DFT results

| Crystal | Space group | Functional | Remark | Aggregate shear-wave velocity V_S [km s⁻¹] | θ_D^el [K] |
|---|---|---|---|---|---|
| Pt4Pd4MgCd | C2/m, No. 12 | GGA-PBEsol | doubtful: it relaxed to a cell whose proportions differ from the given one's by over 8% | 2.137 | 288.8 |